Simulation summary

- fluorinated m-HfO₂(-111) with 18.3 F/nm², reaction Hf* + 4 F* + 4 CH3COOH(g) → Hf vacancy + Hf(CH3COO)4(g) + 4 HF(g) at a top Hf atom (originally bonded to 6 F; already out on the surface, 6.3 Å from its lattice site), restructured surface, 1.31 nm² supercell: RPBE//r²SCAN+rVV10 (remark: r2SCAN+rVV10 missed its lab check on which materials etch; the surface has many rebuilt forms, and lower ones may exist; the surface is metastable, as it has a lower form) overall reaction energy, normalised to the number of atoms removed 2.31 eV
- bulk solid CdF₂ in Fm-3m, etch reaction CdF2(s) + 2 HNMe2(g) → Cd(NMe2)2(g) + 2 HF(g): r²SCAN+rVV10 overall reaction energy, normalised to the number of atoms removed 4.64 eV